Relaxed structures from a DFT study of these cases:
- bis(acetylacetonato)dicarbonylruthenium adsorbed on amorphous Al2O3 with 7.2 OH per nm²
- the reaction O-H* + Ru(acac)2(CO)2 → O-Ru(acac)(CO)2* + Hacac (Ru(acac)2(CO)2 = bis(acetylacetonato)dicarbonylruthenium) on amorphous Al2O3 with 7.2 OH per nm²
- the reaction Ru(acac)2(CO)2 → Ru(acac)2(CO)* + CO (Ru(acac)2(CO)2 = bis(acetylacetonato)dicarbonylruthenium) on amorphous Al2O3 with 7.2 OH per nm²

They can include metastable forms and reference structures, such as a clean host or a free molecule. Learned potentials proposed many of the starting structures, and made any amorphous part.

A slab (Al72C12H42O128Ru), relaxed in r2SCAN+rVV10 with the first 104 atoms held:
255
Lattice="14.9465 0 0 -0.4733 14.8365 0 0 0 35" pbc="T T F"
H 10.179 3.767 6
H 2.469 11.185 6
H 1.038 0.044 6.198
H 8.275 7.462 6.198
H 3.041 3.541 6.731
H 10.277 10.959 6.731
O 0.355 0.411 6.761
O 10.582 3.503 6.828
O 7.592 7.829 6.761
O 2.872 10.921 6.828
H 12.92 3.476 7.071
H 5.21 10.894 7.071
O 3.419 3.941 7.52
O 10.655 11.36 7.52
H 5.532 0.909 7.611
H 12.769 8.327 7.611
O 12.959 4.206 7.703
H 6.51 6.627 7.696
O 5.249 11.624 7.703
H 13.746 14.045 7.696
O 0.908 3.279 7.923
O 9.609 5.759 7.856
O 8.144 10.697 7.923
O 1.899 13.177 7.856
O 2.869 1.349 8.008
O 5.553 1.782 8.013
O 10.106 8.767 8.008
O 12.79 9.2 8.013
O 9.796 0.95 8.106
Al 0.861 1.464 8.097
Al 9.611 2.621 8.104
O 7.967 3.343 8.13
Al 11.228 4.802 8.081
O 2.086 8.368 8.106
Al 8.097 8.882 8.097
Al 1.901 10.039 8.104
O 0.257 10.761 8.13
Al 3.518 12.22 8.081
O 6.422 5.827 8.281
O 13.659 13.245 8.281
Al 8.092 5.105 8.485
Al 0.382 12.523 8.485
Al 4.02 2.601 8.626
O 11.853 6.381 8.639
Al 11.257 10.019 8.626
O 4.143 13.8 8.639
O 14.058 1.818 8.656
O 6.348 9.236 8.656
Al 2.06 4.405 8.78
Al 10.14 7.227 8.85
Al 9.296 11.824 8.78
Al 2.43 14.646 8.85
Al 14.329 3.702 8.858
Al 6.62 11.12 8.858
O 3.364 5.818 9.201
O 10.6 13.236 9.201
Al 6.812 2.434 9.336
O 10.482 3.667 9.326
Al 14.048 9.853 9.336
O 2.772 11.086 9.326
Al 10.332 0.011 9.432
O 1.192 0.202 9.424
Al 2.622 7.429 9.432
O 8.428 7.62 9.424
O 5.396 3.583 9.509
O 0.506 5.039 9.528
Al 5.085 5.312 9.5
O 12.633 11.001 9.509
O 7.743 12.458 9.528
Al 12.322 12.73 9.5
O 2.82 3.28 9.972
O 10.057 10.698 9.972
Al 12.64 7.015 10.114
Al 4.93 14.433 10.114
O 6.635 0.832 10.174
Al 13.199 1.684 10.16
O 8.344 5.219 10.245
O 13.872 8.251 10.174
Al 5.489 9.102 10.16
O 0.634 12.638 10.245
O 11.574 0.961 10.329
O 3.864 8.38 10.329
O 13.266 3.426 10.36
O 5.556 10.844 10.36
O 3.74 0.205 10.503
O 10.977 7.623 10.503
O 8.234 2.634 10.619
O 0.524 10.052 10.619
Al 7.493 6.852 10.739
O 1.411 7.275 10.674
Al -0.216 14.27 10.739
O 8.648 14.694 10.674
Al 9.451 3.925 10.782
Al 1.741 11.344 10.782
O 5.783 6.028 10.955
O 13.02 13.446 10.955
O 13.334 5.786 11.122
O 5.624 13.205 11.122
Al 0.322 5.853 11.183
Al 7.559 13.271 11.183
O 14.385 0.993 11.252
O 6.675 8.411 11.252
Al 7.978 1.094 11.604
Al 0.268 8.512 11.604
Al 2.659 3.551 11.642
Al 9.898 10.969 11.643
Al 12.508 4.328 11.7
Al 4.804 11.744 11.701
O 10.708 4.466 11.95
O 2.999 11.882 11.952
Al 2.94 0.408 12.087
Al 11.047 0.924 12.082
Al 10.173 7.829 12.085
Al 3.345 8.339 12.086
O 1.124 4.375 12.194
O 8.617 6.934 12.208
O 8.36 11.791 12.184
O 0.907 14.354 12.216
O 3.998 4.337 12.501
O 11.236 11.757 12.506
O 9.55 1.703 12.573
O 2.82 2.096 12.576
O 0.147 6.921 12.621
O 1.843 9.119 12.567
O 10.053 9.515 12.574
O 7.383 14.343 12.62
O 12.36 2.055 12.657
Al 5.186 5.746 12.691
O 4.657 9.466 12.665
Al 12.419 13.169 12.689
O 6.626 1.693 12.764
O 13.879 9.119 12.761
Al 13.949 1.244 12.897
Al 6.246 8.655 12.899
O 3.729 6.923 13.071
O 10.961 14.341 13.061
O 11.385 7.19 13.168
O 3.661 14.598 13.186
O 6.634 4.761 13.329
O 13.888 12.191 13.32
O 12.696 4.543 13.514
O 6.235 7.064 13.535
O 4.993 11.949 13.512
O 13.465 14.488 13.53
Al 7.824 6.289 13.712
Al 0.103 13.708 13.711
Al 5.423 0.778 13.78
Al 6.644 3.102 13.836
Al 10.83 4.885 13.81
Al 12.665 8.206 13.762
Al 13.888 10.532 13.824
Al 3.141 12.29 13.806
Al 0.683 3.843 13.874
Al 7.924 11.256 13.864
O 14.484 2.514 13.962
Al 3.669 3.426 14.043
O 6.793 9.911 13.973
Al 10.911 10.854 14.055
Al 9.487 2.057 14.318
O 9.102 5.15 14.304
Al 0.351 6.878 14.325
Al 1.777 9.478 14.308
O 1.41 12.589 14.332
Al 7.581 14.297 14.325
O 5.054 2.441 14.503
Al 12.553 2.809 14.455
O 10.795 3.189 14.539
O 12.304 9.87 14.488
Al 4.851 10.213 14.469
O 3.091 10.595 14.535
H 8.691 4.257 14.637
H 0.995 11.688 14.66
O 8.069 2.905 14.806
O 2.052 3.114 14.787
O 0.109 5.205 14.807
O 0.369 10.349 14.798
O 9.298 10.55 14.785
O 7.339 12.619 14.773
O 9.509 0.328 14.882
O 3.957 5.075 14.908
Al 3.515 6.982 14.946
O 13.632 7.223 14.905
O 8.576 7.461 14.92
O 1.796 7.758 14.882
O 11.24 12.511 14.91
Al 10.753 14.404 14.93
O 5.917 14.633 14.92
O 1.3 0.029 14.956
Al 13.16 5.45 15.09
Al 5.467 12.85 15.099
O 12.317 1.113 15.156
O 4.617 8.519 15.186
O 11.383 5.789 15.341
O 3.683 13.168 15.352
Al 1.524 1.636 15.656
Al 8.718 9.07 15.65
O 13.105 3.808 15.943
H 4.013 5.015 15.879
Al 9.889 6.587 15.908
O 5.41 11.212 15.942
H 11.381 12.439 15.871
Al 2.15 13.922 15.854
H 5.086 8.372 16.018
H 12.64 0.994 16.058
H 13.909 3.424 16.349
H 6.211 10.803 16.348
O 3.026 0.867 16.359
O 10.183 8.34 16.454
O 3.588 6.64 16.693
O 10.886 14.137 16.694
O 0.331 2.188 16.793
H 12.84 8.624 16.818
O 7.48 9.594 16.756
H 3.714 1.198 16.936
H 14.277 9.661 16.909
H 10.669 8.792 17.172
O 1.43 13.197 17.247
O 9.207 5.787 17.272
H 3.18 7.239 17.316
H 10.284 14.596 17.279
H 9.363 4.849 17.38
C 13.393 9.32 17.444
O 8.243 12.782 17.518
H 0.187 1.687 17.597
H 1.856 12.425 17.62
H 7.737 9.571 17.69
H 14.125 11.839 17.748
C 12.532 10.456 17.893
O 11.296 10.158 18.113
C 13.106 11.707 18.093
C 8.998 12.182 18.141
H 13.713 8.779 18.342
H 13.249 0.009 18.412
H 14.329 13.953 18.435
C 12.549 12.79 18.796
H 8.343 6.907 18.882
C 13.35 14.055 18.902
O 8.84 9.632 19.288
Ru 10.073 11.283 19.371
O 11.44 12.813 19.414
H 7.037 7.923 19.515
C 8.012 7.494 19.749
C 9.005 8.58 20.004
H 13.456 14.329 19.954
H 7.928 6.821 20.6
C 9.047 12.094 20.68
O 11.285 10.395 20.787
C 10.023 8.373 20.94
C 11.079 9.233 21.264
H 10.003 7.422 21.453
O 8.411 12.584 21.499
H 13.088 8.787 21.796
C 12.104 8.787 22.268
H 11.894 7.798 22.667
H 12.144 9.511 23.084

A slab (Al72C12H42O128Ru), relaxed in r2SCAN+rVV10 with the first 104 atoms held:
255
Lattice="14.9465 0 0 -0.4733 14.8365 0 0 0 35" pbc="T T F"
H 10.179 3.767 6
H 2.469 11.185 6
H 1.038 0.044 6.198
H 8.275 7.462 6.198
H 3.041 3.541 6.731
H 10.277 10.959 6.731
O 0.355 0.411 6.761
O 10.582 3.503 6.828
O 7.592 7.829 6.761
O 2.872 10.921 6.828
H 12.92 3.476 7.071
H 5.21 10.894 7.071
O 3.419 3.941 7.52
O 10.655 11.36 7.52
H 5.532 0.909 7.611
H 12.769 8.327 7.611
O 12.959 4.206 7.703
H 6.51 6.627 7.696
O 5.249 11.624 7.703
H 13.746 14.045 7.696
O 0.908 3.279 7.923
O 9.609 5.759 7.856
O 8.144 10.697 7.923
O 1.899 13.177 7.856
O 2.869 1.349 8.008
O 5.553 1.782 8.013
O 10.106 8.767 8.008
O 12.79 9.2 8.013
O 9.796 0.95 8.106
Al 0.861 1.464 8.097
Al 9.611 2.621 8.104
O 7.967 3.343 8.13
Al 11.228 4.802 8.081
O 2.086 8.368 8.106
Al 8.097 8.882 8.097
Al 1.901 10.039 8.104
O 0.257 10.761 8.13
Al 3.518 12.22 8.081
O 6.422 5.827 8.281
O 13.659 13.245 8.281
Al 8.092 5.105 8.485
Al 0.382 12.523 8.485
Al 4.02 2.601 8.626
O 11.853 6.381 8.639
Al 11.257 10.019 8.626
O 4.143 13.8 8.639
O 14.058 1.818 8.656
O 6.348 9.236 8.656
Al 2.06 4.405 8.78
Al 10.14 7.227 8.85
Al 9.296 11.824 8.78
Al 2.43 14.646 8.85
Al 14.329 3.702 8.858
Al 6.62 11.12 8.858
O 3.364 5.818 9.201
O 10.6 13.236 9.201
Al 6.812 2.434 9.336
O 10.482 3.667 9.326
Al 14.048 9.853 9.336
O 2.772 11.086 9.326
Al 10.332 0.011 9.432
O 1.192 0.202 9.424
Al 2.622 7.429 9.432
O 8.428 7.62 9.424
O 5.396 3.583 9.509
O 0.506 5.039 9.528
Al 5.085 5.312 9.5
O 12.633 11.001 9.509
O 7.743 12.458 9.528
Al 12.322 12.73 9.5
O 2.82 3.28 9.972
O 10.057 10.698 9.972
Al 12.64 7.015 10.114
Al 4.93 14.433 10.114
O 6.635 0.832 10.174
Al 13.199 1.684 10.16
O 8.344 5.219 10.245
O 13.872 8.251 10.174
Al 5.489 9.102 10.16
O 0.634 12.638 10.245
O 11.574 0.961 10.329
O 3.864 8.38 10.329
O 13.266 3.426 10.36
O 5.556 10.844 10.36
O 3.74 0.205 10.503
O 10.977 7.623 10.503
O 8.234 2.634 10.619
O 0.524 10.052 10.619
Al 7.493 6.852 10.739
O 1.411 7.275 10.674
Al -0.216 14.27 10.739
O 8.648 14.694 10.674
Al 9.451 3.925 10.782
Al 1.741 11.344 10.782
O 5.783 6.028 10.955
O 13.02 13.446 10.955
O 13.334 5.786 11.122
O 5.624 13.205 11.122
Al 0.322 5.853 11.183
Al 7.559 13.271 11.183
O 14.385 0.993 11.252
O 6.675 8.411 11.252
Al 7.978 1.094 11.604
Al 0.268 8.512 11.604
Al 2.659 3.551 11.642
Al 9.898 10.968 11.643
Al 12.508 4.328 11.7
Al 4.804 11.744 11.701
O 10.708 4.467 11.95
O 2.998 11.882 11.952
Al 2.94 0.408 12.087
Al 11.047 0.924 12.082
Al 10.173 7.828 12.085
Al 3.345 8.339 12.086
O 1.124 4.375 12.194
O 8.617 6.934 12.208
O 8.36 11.791 12.184
O 0.907 14.354 12.216
O 3.998 4.337 12.501
O 11.236 11.757 12.508
O 9.55 1.703 12.573
O 2.82 2.096 12.577
O 0.147 6.921 12.621
O 1.843 9.12 12.567
O 10.052 9.514 12.573
O 7.383 14.343 12.62
O 12.36 2.055 12.657
Al 5.185 5.746 12.691
O 4.657 9.466 12.665
Al 12.419 13.169 12.689
O 6.627 1.693 12.764
O 13.878 9.119 12.76
Al 13.949 1.244 12.897
Al 6.246 8.655 12.899
O 3.728 6.923 13.071
O 10.962 14.341 13.061
O 11.384 7.189 13.168
O 3.661 14.598 13.186
O 6.634 4.761 13.33
O 13.887 12.191 13.321
O 12.696 4.543 13.514
O 6.234 7.064 13.534
O 4.993 11.949 13.512
O 13.465 14.488 13.53
Al 7.824 6.289 13.712
Al 0.103 13.708 13.712
Al 5.423 0.778 13.78
Al 6.644 3.102 13.836
Al 10.831 4.886 13.81
Al 12.664 8.206 13.762
Al 13.887 10.532 13.823
Al 3.14 12.29 13.806
Al 0.683 3.844 13.874
Al 7.924 11.256 13.864
O 14.484 2.514 13.962
Al 3.669 3.426 14.043
O 6.793 9.911 13.973
Al 10.911 10.855 14.057
Al 9.487 2.057 14.318
O 9.102 5.15 14.304
Al 0.351 6.878 14.325
Al 1.777 9.478 14.308
O 1.409 12.589 14.333
Al 7.581 14.297 14.325
O 5.054 2.441 14.503
Al 12.553 2.81 14.454
O 10.795 3.19 14.538
O 12.303 9.87 14.488
Al 4.85 10.213 14.469
O 3.091 10.595 14.535
H 8.692 4.258 14.637
H 0.994 11.687 14.66
O 8.069 2.905 14.806
O 2.052 3.113 14.788
O 0.109 5.205 14.807
O 0.368 10.348 14.797
O 9.297 10.549 14.785
O 7.34 12.619 14.774
O 9.509 0.328 14.883
O 3.957 5.075 14.908
Al 3.514 6.982 14.946
O 13.631 7.223 14.905
O 8.575 7.461 14.92
O 1.795 7.758 14.882
O 11.237 12.512 14.913
Al 10.754 14.405 14.931
O 5.917 14.633 14.92
O 1.3 0.029 14.956
Al 13.16 5.45 15.09
Al 5.467 12.85 15.099
O 12.317 1.114 15.154
O 4.616 8.519 15.186
O 11.383 5.789 15.342
O 3.683 13.168 15.352
Al 1.523 1.636 15.656
Al 8.717 9.07 15.65
O 13.105 3.808 15.943
H 4.012 5.015 15.878
Al 9.888 6.587 15.907
O 5.41 11.212 15.942
H 11.375 12.441 15.874
Al 2.15 13.922 15.855
H 5.086 8.372 16.018
H 12.629 0.998 16.06
H 13.909 3.423 16.349
H 6.211 10.802 16.347
O 3.026 0.867 16.361
O 10.182 8.34 16.453
O 3.588 6.64 16.693
O 10.888 14.143 16.696
O 0.331 2.188 16.793
H 12.836 8.614 16.821
O 7.479 9.595 16.756
H 3.711 1.198 16.94
H 14.27 9.657 16.893
H 10.668 8.791 17.172
O 1.433 13.196 17.249
O 9.205 5.785 17.27
H 3.178 7.238 17.315
H 10.277 14.595 17.278
H 9.365 4.848 17.38
C 13.393 9.314 17.439
O 8.251 12.775 17.518
H 0.187 1.688 17.598
H 1.861 12.424 17.619
H 7.736 9.57 17.69
H 14.125 11.831 17.752
C 12.532 10.448 17.894
O 11.297 10.149 18.115
C 13.107 11.698 18.098
C 9.002 12.174 18.143
H 13.725 8.777 18.335
H 12.799 14.814 18.356
H 14.347 13.929 18.488
C 12.551 12.779 18.805
H 8.325 6.904 18.868
C 13.348 14.046 18.907
O 8.838 9.623 19.286
Ru 10.073 11.272 19.374
O 11.442 12.801 19.424
H 7.03 7.922 19.521
C 8.005 7.487 19.742
C 9.004 8.568 19.996
H 13.402 14.361 19.95
H 7.926 6.808 20.589
C 9.048 12.088 20.681
O 11.282 10.38 20.79
C 10.027 8.352 20.924
C 11.081 9.212 21.256
H 10.01 7.397 21.429
O 8.419 12.588 21.498
H 13.099 8.873 21.835
C 12.101 8.764 22.262
H 11.948 7.735 22.58
H 12.056 9.422 23.132

A slab (Al72C12H42O128Ru), relaxed in r2SCAN+rVV10 with the first 104 atoms held:
255
Lattice="14.9465 0 0 -0.4733 14.8365 0 0 0 35" pbc="T T F"
H 10.179 3.767 6
H 2.469 11.185 6
H 1.038 0.044 6.198
H 8.275 7.462 6.198
H 3.041 3.541 6.731
H 10.277 10.959 6.731
O 0.355 0.411 6.761
O 10.582 3.503 6.828
O 7.592 7.829 6.761
O 2.872 10.921 6.828
H 12.92 3.476 7.071
H 5.21 10.894 7.071
O 3.419 3.941 7.52
O 10.655 11.36 7.52
H 5.532 0.909 7.611
H 12.769 8.327 7.611
O 12.959 4.206 7.703
H 6.51 6.627 7.696
O 5.249 11.624 7.703
H 13.746 14.045 7.696
O 0.908 3.279 7.923
O 9.609 5.759 7.856
O 8.144 10.697 7.923
O 1.899 13.177 7.856
O 2.869 1.349 8.008
O 5.553 1.782 8.013
O 10.106 8.767 8.008
O 12.79 9.2 8.013
O 9.796 0.95 8.106
Al 0.861 1.464 8.097
Al 9.611 2.621 8.104
O 7.967 3.343 8.13
Al 11.228 4.802 8.081
O 2.086 8.368 8.106
Al 8.097 8.882 8.097
Al 1.901 10.039 8.104
O 0.257 10.761 8.13
Al 3.518 12.22 8.081
O 6.422 5.827 8.281
O 13.659 13.245 8.281
Al 8.092 5.105 8.485
Al 0.382 12.523 8.485
Al 4.02 2.601 8.626
O 11.853 6.381 8.639
Al 11.257 10.019 8.626
O 4.143 13.8 8.639
O 14.058 1.818 8.656
O 6.348 9.236 8.656
Al 2.06 4.405 8.78
Al 10.14 7.227 8.85
Al 9.296 11.824 8.78
Al 2.43 14.646 8.85
Al 14.329 3.702 8.858
Al 6.62 11.12 8.858
O 3.364 5.818 9.201
O 10.6 13.236 9.201
Al 6.812 2.434 9.336
O 10.482 3.667 9.326
Al 14.048 9.853 9.336
O 2.772 11.086 9.326
Al 10.332 0.011 9.432
O 1.192 0.202 9.424
Al 2.622 7.429 9.432
O 8.428 7.62 9.424
O 5.396 3.583 9.509
O 0.506 5.039 9.528
Al 5.085 5.312 9.5
O 12.633 11.001 9.509
O 7.743 12.458 9.528
Al 12.322 12.73 9.5
O 2.82 3.28 9.972
O 10.057 10.698 9.972
Al 12.64 7.015 10.114
Al 4.93 14.433 10.114
O 6.635 0.832 10.174
Al 13.199 1.684 10.16
O 8.344 5.219 10.245
O 13.872 8.251 10.174
Al 5.489 9.102 10.16
O 0.634 12.638 10.245
O 11.574 0.961 10.329
O 3.864 8.38 10.329
O 13.266 3.426 10.36
O 5.556 10.844 10.36
O 3.74 0.205 10.503
O 10.977 7.623 10.503
O 8.234 2.634 10.619
O 0.524 10.052 10.619
Al 7.493 6.852 10.739
O 1.411 7.275 10.674
Al -0.216 14.27 10.739
O 8.648 14.694 10.674
Al 9.451 3.925 10.782
Al 1.741 11.344 10.782
O 5.783 6.028 10.955
O 13.02 13.446 10.955
O 13.334 5.786 11.122
O 5.624 13.205 11.122
Al 0.322 5.853 11.183
Al 7.559 13.271 11.183
O 14.385 0.993 11.252
O 6.675 8.411 11.252
Al 7.978 1.094 11.604
Al 0.268 8.512 11.604
Al 2.661 3.531 11.646
Al 9.887 10.98 11.643
Al 12.511 4.33 11.697
Al 4.81 11.74 11.715
O 3.003 11.909 11.941
O 10.708 4.458 11.953
Al 2.926 0.383 12.082
Al 11.045 0.915 12.081
Al 10.181 7.835 12.088
Al 3.343 8.349 12.08
O 1.123 4.363 12.19
O 8.625 6.932 12.21
O 8.361 11.81 12.211
O 0.893 14.348 12.213
O 3.994 4.329 12.508
O 11.243 11.758 12.494
O 9.546 1.702 12.566
O 2.831 2.07 12.572
O 0.144 6.921 12.624
O 1.844 9.129 12.566
O 4.657 9.477 12.64
O 10.069 9.527 12.584
O 7.387 14.339 12.618
O 6.594 1.675 12.74
O 12.357 2.036 12.673
Al 5.176 5.747 12.686
Al 12.42 13.168 12.688
O 13.889 9.128 12.778
Al 13.956 1.241 12.897
Al 6.235 8.657 12.9
O 3.727 6.926 13.058
O 10.948 14.333 13.064
O 11.396 7.211 13.171
O 3.615 14.528 13.21
O 6.631 4.75 13.318
O 13.894 12.197 13.332
O 12.697 4.525 13.51
O 6.231 7.057 13.523
O 5.031 11.957 13.51
O 13.454 14.488 13.53
Al 7.811 6.271 13.697
Al 0.1 13.713 13.715
Al 5.395 0.745 13.759
Al 6.625 3.084 13.808
Al 10.832 4.849 13.808
Al 12.677 8.214 13.775
Al 13.906 10.54 13.846
Al 3.234 12.402 13.805
Al 0.677 3.848 13.87
Al 7.894 11.298 13.9
O 14.483 2.51 13.969
O 6.812 9.915 13.953
Al 10.905 10.83 14.023
Al 3.673 3.441 14.062
Al 9.474 2.046 14.308
O 9.101 5.138 14.31
Al 0.359 6.895 14.331
Al 1.802 9.517 14.306
Al 7.556 14.282 14.317
Al 4.847 10.281 14.416
O 1.452 12.644 14.359
O 5.044 2.421 14.499
Al 12.553 2.786 14.464
O 10.79 3.166 14.545
O 12.308 9.877 14.509
O 3.097 10.658 14.518
H 8.682 4.25 14.642
H 1.059 11.728 14.657
O 8.047 2.888 14.789
O 2.051 3.124 14.78
O 0.108 5.213 14.8
O 0.393 10.382 14.806
O 9.292 10.552 14.786
O 1.276 0.058 14.936
O 9.487 0.327 14.876
O 3.971 5.086 14.908
Al 3.528 7.017 14.933
O 13.633 7.227 14.921
O 8.547 7.429 14.923
O 1.806 7.782 14.872
O 11.22 12.501 14.899
O 7.38 12.641 14.905
Al 10.725 14.388 14.928
O 5.911 14.659 14.9
Al 13.166 5.447 15.078
O 4.62 8.559 15.133
O 12.295 1.089 15.187
O 11.384 5.764 15.322
O 3.703 13.188 15.436
Al 5.508 12.942 15.505
Al 1.515 1.649 15.649
Al 8.704 9.049 15.595
Al 2.122 13.92 15.845
O 13.106 3.803 15.94
H 4.047 5.052 15.878
Al 9.869 6.534 15.864
O 5.439 11.157 15.942
H 11.31 12.428 15.863
H 5.1 8.427 15.962
H 12.608 0.979 16.093
H 13.914 3.423 16.344
O 10.223 8.323 16.345
H 6.25 10.687 16.262
O 2.994 0.86 16.36
H 6.858 1.59 16.626
O 3.626 6.672 16.674
O 7.427 9.488 16.683
O 10.775 14.087 16.702
O 0.343 2.218 16.803
H 10.964 8.694 16.822
H 8.069 0.379 17.04
H 3.706 1.115 16.951
H 9.594 11.367 17.116
H 10.163 14.583 17.245
O 9.224 5.794 17.272
H 3.32 7.324 17.304
O 1.412 13.266 17.28
C 7.187 0.902 17.405
H 1.45 12.322 17.432
O 5.79 13.5 17.424
H 9.517 4.91 17.489
H 7.585 9.897 17.542
H 0.147 1.667 17.562
C 5.65 14.766 17.795
O 3.878 9.958 18.061
C 9.722 11.335 18.202
H 7.456 1.503 18.277
C 4.575 10.815 18.359
H 9.738 10.289 18.516
H 10.659 11.822 18.458
C 5.073 0.362 18.569
O 7.427 11.428 18.632
H 5.016 1.43 18.757
C 8.546 12.025 18.823
H 1.611 14.608 19.073
Ru 5.589 12.179 19.157
C 3.663 14.392 19.278
C 8.754 13.206 19.537
O 3.839 13.18 19.58
H 9.777 13.545 19.616
C 2.857 0.157 19.749
H 2.871 1.245 19.705
O 6.526 13.722 20.178
C 7.776 13.955 20.199
C 5.51 11.197 20.7
H 7.999 1.143 20.811
H 2.153 14.651 20.757
H 9.693 0.583 20.867
C 8.656 0.301 21.028
O 5.471 10.583 21.667
H 8.517 0.054 22.084
